First-principles data

| formula | space group | method | result |
|---|---|---|---|
| Sr2MgS3 | Pnma | DFT (r2SCAN) | number of electrons in occupied 3p states per S atom 5.5; normalized first moment of the occupied S 3p projected density of states about the VBM -1.47 eV |
| ThIrSi3 | I4mm | DFT (r2SCAN) | modulus of rigidity 66.0 GPa; E-modulus 172 GPa; Poisson's ratio 0.31; density ρ 9.54 g/cm³; bulk modulus under hydrostatic loading 147 GPa; universal anisotropic index 0.06 |
| LaYbSn | I4/mmm | DFT (r2SCAN) | plasma frequency 1.16 eV; root mean square (RMS) electron velocity on the Fermi surface 2.32 ×10⁵ m/s; resistivity–mean free path product (ρλ) 88.2 ×10⁻¹⁶ Ω m²; smallest principal plasma frequency 1.08 eV; maximum plasma energy ħω_p 1.20 eV; ρλ along the most favorable axis 86.3 ×10⁻¹⁶ Ω m² |
| La3Co7Al2 | R-3m | DFT (r2SCAN) | mean atomic volume 16.3 Å³/atom |
| Ag4TeCl2 | Cc | r2SCAN+rVV10 | Ag–Cl nearest-neighbor distance 2.54 angstrom; Ag–Te nearest-neighbor distance 2.72 angstrom |
| Ca2Zn2Ga | Immm | DFT (r2SCAN) | unscreened plasma energy of the conduction electrons 4.51 eV; minimum principal-axis bare plasma energy ħω_p,min 3.77 eV; lowest plasmon excitation energy 11.20 eV; Q_LSP (−ε′/ε″) at 633 nm 0.64; solar absorptance α_s (opaque) 37 %; light transmittance τ_v of a 10 nm layer 27 % |
| BaCu2Zn | R3m | DFT (r2SCAN) | hyperbolic bandwidth 0.00 eV; mean imaginary dielectric constant ε₂ due to interband transitions at wavelengths of 800 to 2500 nm 29 |
| Na2CoU2(C2O4)6·4H2O | P-1 | r2SCAN+U | ΔH_f -1.58 eV atom⁻¹ |
| Na14Fe2O9 | P-1 | r2SCAN+U | ΔH_f -1.44 eV atom⁻¹ |
| RbNaMgCl4 | P2_1/m | r2SCAN+rVV10 shifted to the HSE06 gap | RI (long-wavelength limit) 1.58; ε_inf 2.49; 589 nm refractive index 1.60; long-wavelength refractive-index anisotropy 0.011; Δn at 589 nm 0.011; Abbe coefficient 50 |
| SrPO3F | P2_1/c | DFT (r2SCAN) | modulus of rigidity 32.9 GPa; E-modulus 83.2 GPa; Poisson's ratio 0.26; density ρ 3.77 g/cm³; bulk modulus under hydrostatic loading 55.9 GPa; universal anisotropic index 0.89 |
| BaCaPt8B2 | P6/mmm | DFT (r2SCAN) | N(E_F) including spin-orbit coupling 0.43 per eV per atom |